Simulation summary

gas-phase reaction TiCl3(OMe) → TiCl3 + OMe by a collision-limit estimate on CCSD(T)//PBE0-D3(BJ) (remark: not checked against measurements) => log10 of an upper bound on the high-pressure rate constant in s⁻¹ (200 °C) -26.2, log10 of an upper bound on the high-pressure rate constant in s⁻¹ (300 °C) -18.4, log10 of an upper bound on the high-pressure rate constant in s⁻¹ (400 °C) -12.9
a-Si₃N₄ with an areal density of 4.3 per nm² for NH₂ and 4.3 per nm² for NH, reaction [C2H3O2]* + Ru(EtCp)(dmpd) → dmpd* + [C2H3O2]Ru(EtCp) (Ru(EtCp)(dmpd) = (2,4-dimethylpentadienyl)(ethylcyclopentadienyl)ruthenium) at a full inhibitor layer of acetic acid (bound by AcOH + NH2* → C2H3O2* + NH3; 4.3 per nm²), in-plane cell area 1.16 nm², pressure of the gas 10 Pa by transition-state theory on r2SCAN+rVV10 (remark: not checked against measurements; from a constrained structure, not a true saddle; its edge-sharing tetrahedra may be unusually reactive; one patch of a glass that a learned potential made; the final products' energy is unknown; the slab has a lower form; with estimated vibrations) => log10 of the net rate per site in s⁻¹, ignoring competing reactions (150 °C) -57.4, log10 of the net rate per site in s⁻¹, ignoring competing reactions (250 °C) -46.6, log10 of the net rate per site in s⁻¹, ignoring competing reactions (350 °C) -39.2
anatase TiO₂ co-doped with 1 Be and 2 Ta on Ti sites per 8 formula units, most stable of the configurations tested, unstressed, P1 space group, axes in the ideal anatase setting with a ≤ b by PBEsol (remark: the same calculation in r2SCAN+rVV10 missed its lab check; the cell is polar, so this may be a frozen ferroelectric's response) => soft-mode frequency along a 135 cm-1, soft-mode frequency along b 241 cm-1, soft-mode frequency along c 249 cm-1, soft-mode share of the ionic permittivity along a 0.10, soft-mode share of the ionic permittivity along b 0.35, soft-mode share of the ionic permittivity along c 0.11
thermal atomic layer deposition of Ru on Ru(0001) using Ru(cod)(CO)₃ followed by N₂O, doses: 10 Pa for 2 s then 100 Pa for 10 s, with 5 s purges, cod: 1,5-cyclooctadiene by a mean-field microkinetic model on rev-vdW-DF2 (worse than guessing on published processes) (remark: this model missed its lab check; the model has no sink for the precursor's carbon, so any that stays limits growth; self-limited growth, with solid C favoured; may be a numerical spike) => net Ru growth per cycle (300 °C) 0.21 atoms/nm²
brookite TiO2 with 2 Gd for Ti and 1 O vacancy in 16 formula units, lowest arrangement found, stress-free by HSE06 on r2SCAN+rVV10 geometries (remark: the same calculation in r2SCAN+rVV10 missed its lab check; the rutile cell is partly reconstructed; the rutile cell can't hold a distortion that may lower it; the brookite cell is partly reconstructed; these methods wrongly put other TiO2 phases below rutile; the brookite cell's phonons weren't tested) => energy relative to the rutile phase -71.7 meV per formula unit
VCl2 (space group C2/m) by r2SCAN+rVV10//rev-vdW-DF2 (remark: not checked against measurements; open d shells are described poorly without a U) => harmonic free energy of formation at 200 °C (from solid V and Cl2 gas at 1 bar) -1.497 eV/atom, harmonic free energy of formation at 300 °C (from solid V and Cl2 gas at 1 bar) -1.443 eV/atom, harmonic free energy of formation at 400 °C (from solid V and Cl2 gas at 1 bar) -1.388 eV/atom
α-cristobalite SiO2(101) with 4.9 single silanols per nm², surface O atom (bonded to Si, and to Zr of the adsorbate; 0.3 Å below the adsorbate-free surface's top heavy atom) beside the adsorbed product of the step O-ZrCl3* + NH3 → O-ZrCl2(NH2)* + HCl (earlier: ZrCl4 binds at O-H and loses Cl as HCl), coverage 0.61 per nm² by r2SCAN ΔSCF on r2SCAN+rVV10 geometries (remark: its lab check passed, but had no case like this; the product may have lower forms) => core-level O 1s binding energy (from the vacuum level of the adsorbate-free surface, calibrated to one measured line) 537.12 eV, core-level O 1s binding-energy shift (relative to the substrate's own line) -0.86 eV, initial-state part of the O 1s shift (relative to the substrate's own line) -0.15 eV, final-state (screening) part of the O 1s shift (relative to the substrate's own line) -0.71 eV
the gas-phase reaction Ru(tmm)(CO)2 + HOSiH2OSiH2OH → RuH(OSiH2OSiH2OH)(tmm)(CO)2, second reactant: a molecular model of a pair of neighbouring silanols; surface modeled: silica; tmm: trimethylenemethane by transition-state theory with Eckart tunneling on r2SCAN-D4//ωB97X-D3(BJ) (remark: not checked against measurements; in ωB97M-V at 300 °C it's limited by the product's own Gibbs energy, so only an upper bound; the pair has a much lower bound form, so the molecule may stay on the site instead; the new group bends back onto the metal, which a surface may not allow; a proton relay through the neighboring OH wasn't searched, and can be far lower; a species has a lower, rearranged form; needs a change of spin, so may be far slower; a species is a high-lying triplet, not what would really form) => log10 of the rate constant in cm³ molecule⁻¹ s⁻¹ (100 °C, singlet path, high-pressure limit) -25.9, log10 of the rate constant in cm³ molecule⁻¹ s⁻¹ (200 °C, singlet path, high-pressure limit) -23.6, log10 of the rate constant in cm³ molecule⁻¹ s⁻¹ (300 °C, singlet path, high-pressure limit) -22.1, log10 of the rate constant in cm³ molecule⁻¹ s⁻¹ (400 °C, singlet path, high-pressure limit) -21.1
aluminium nitride (AlN), (Nᵢ–Hf(Al)) defect complex, charge -2, Cs symmetry, local vibrational mode: the 2nd highest of 3, mostly of atoms other than the defect's N by RPBE at r2SCAN's lattice => harmonic wavenumber (72-site cell, one k-point) 1005 cm-1
perovskite-phase SrTiO₃ with Zn occupying 1 of the Sr sites in 8 formula units, stress-free, space group Amm2 by r2SCAN+rVV10 (remark: not checked against measurements) => effective coordination number of Zn 5, largest displacement of Zn from its ideal site 1.01 Å, mean bond length of Ti 1.938 Å, shortest bond of Ti 1.832 Å, effective coordination number of Ti 5.5, largest displacement of Ti from its ideal site 0.22 Å
Si(110) with a monolayer of H (one on each outermost Si atom), etch step (*Si)(*SiH)SiCl2 + HCl(g) → (*SiH)SiCl3 + *SiH (HCl breaking the Si-Si back bond; once the site has reacted with 1 HCl), A_cell = 1.25 nm² by r2SCAN+rVV10 (remark: its k-points omit Γ, so the gap may be too wide) => calculated gap of the thin slab with its surface states (before the step) 2.03 eV, calculated gap of the thin slab with its surface states (at the transition state) 0.81 eV, calculated gap of the thin slab with its surface states (with the products adsorbed) 2.11 eV
Co segregant at the Ta-terminated Rh(111)/WC-type TaN(0001) coincidence interface, 1 solute per 1.00 nm², 16:13 surface unit cell match, twist angle 13.9°, TaN strain 1.5% and 1.5% by RPBE (remark: the same calculation in r2SCAN missed its lab check; an idealized interface, with no sites tried inside the TaN; the conductor would break within itself first) => Rice-Wang change in the work of separation per solute atom (negative if embrittling) (solute on the TaN fracture surface) -0.29 eV
Al₂La (space group Fd-3m), complex of one La atom on an Al site and one Al vacancy by RPBE (remark: the same calculation in r2SCAN missed its lab check on diffusion in compounds) => migration barrier 1.46 eV, activation energy of diffusion, formation plus migration (stoichiometric crystal at 300 °C) 3.85 eV
substrate-free ZrO₂ film 5 cation layers thick, cut parallel to the (101) plane of the tetragonal P42/nmc crystal, planes indexed using lattice constants 3.6, 3.6, 5.2 Å, after adsorption of 5 H₂O on each face of the 45 Å² cell by one-shot HSE06 on r2SCAN+rVV10 orbitals and geometries (remark: this method missed its lab check; some molecules are loosely bound and turn easily; sensitive to the arrangement of H; the k-mesh can miss a band edge) => ionisation energy (from the bulk band edge, face with the higher vacuum level) 7.30 eV, ionisation energy (from the bulk band edge, face with the lower vacuum level) 6.09 eV
low-density a-InGaZnO₄ (ρ = 4.75 g/cm³), O atom (bonded to 2 Ga and 1 Zn; 3.44 Å from the defect) at interstitial H (charge -1; as H on metal; nearest metals In at 1.7 Å, Zn at 3.2 Å, Ga at 3.4 Å, Ga at 3.7 Å and Zn at 3.8 Å) by HSE06 on r2SCAN geometries (remark: such values missed their lab check; a learned potential made the glass; usually not the lowest form at this charge) => quadrupole coupling C_Q of ¹⁷O 4.64 MHz
AlH₂(CH₃CH(CH₃)O) on the Al-termination of Al₃Ti(110) by rev-vdW-DF2 (remark: this method missed its lab check) => adsorption energy (negative if bound) -2.38 eV, formation energy (against Al(s), CH4(g), H2O(g) and H2(g)) -0.18 eV
tetragonal PbTiO₃ with Sn replacing Ti at a head-to-tail 90° (101) domain wall, charge state 0, defect at fractional coordinates (0.5, 0.5, 0.5) of the nonpolar parent cell, one defect per 89 Å² of domain wall by r2SCAN on r2SCAN+rVV10 geometries (remark: not checked against measurements; a lower bound) => highest overall climb for the wall to pass the defect (easier direction) 0.203 eV, highest overall climb for the wall to pass the defect (harder direction) 0.203 eV, barrier for the same area of wall without the defect 0.047 eV
gaseous TeCl(NMe2), name: chloro(dimethylamido)tellurium by ωB97M-V//ωB97X-D3(BJ) => Te 5p share of the orbital emptied by vertical ionization 85 %, Cl 3p share of the orbital emptied by vertical ionization 12 %, root-mean-square radius of the orbital emptied by vertical ionization 1.8 Å
the gas-phase reaction AsMe2(SMe) → AsMe2 + SMe by a collision-limit estimate on r2SCAN-D4//PBE0-D3(BJ) (remark: not checked against measurements) => log10 of an upper bound on the high-pressure rate constant in s⁻¹ (200 °C) -9.0, log10 of an upper bound on the high-pressure rate constant in s⁻¹ (300 °C) -4.3, log10 of an upper bound on the high-pressure rate constant in s⁻¹ (400 °C) -1.0
zinc-blende GeSi, Feᵢ center, neutral defect with 2 unpaired electrons, host modeled as ordered by HSE06 (remark: from a small supercell, whose images affect the defect strongly) => distance from Fe to Si (the 4 nearest Si) 2.42 Å, stretching force constant between Fe and Si (the 4 nearest Si) 2.4 eV/Å², distance from Fe to Ge (the 6 nearest Ge) 2.80 Å, stretching force constant between Fe and Ge (the 6 nearest Ge) 1.3 eV/Å²
interstitial Ru in amorphous La₂Si₂O₇, q = +4, EF = Eg/2 above the VBM, average of the lowest-energy sites of all cells by PBEsol on r2SCAN geometries (remark: not checked against measurements; a learned potential made the glass) => solution energy (against bulk Ru) 5.18 eV, solution energy (against a free Ru atom) -2.59 eV
amorphous InGaO_x (In/Ga = 1/5), Ga atom (bonded to 4 O; 3.79 Å from the defect) at an O vacancy (charge 0; the missing O was bonded to 3 Ga; nearest metals Ga at 1.5 Å, Ga at 1.8 Å, Ga at 2.1 Å, Ga at 3.2 Å and Ga at 3.5 Å) by r2SCAN (remark: such values missed their lab check; a learned potential made the glass; the sign means little, as η is near 1) => quadrupole coupling C_Q of ⁷¹Ga 7.5 MHz, field-gradient asymmetry η 1
α-AlF3 (space group R-3c), interstitial N by HSE06 (remark: a lower state may be missing; this method missed its lab check on levels) => emission width at 300 K (hole capture at charge -1) 1.00 eV
one Sc atom on free-standing graphene with a six-atom hole (one ring) whose 6 rim atoms are replaced by N by RPBE on r2SCAN+rVV10 geometries (remark: the same calculation in r2SCAN+rVV10 missed its lab check) => binding energy (at its deepest site, against the free atom, positive if bound) 6.72 eV, energy relative to an adatom on the pristine sheet (at its deepest site) -5.86 eV